| Formula | Symmetry | Functional | Result |
|---|---|---|---|
| Na3Cr3GeO8 | P2/m | GGA-PBEsol | largest atomic spin magnetic moment 2.329 μB |
| Al₈C₃SiGe₂ | Cm | PET-MAD-S 1.6 (machine-learned potential) | ω_max(Γ) of the simulation cell 771.3 1/cm |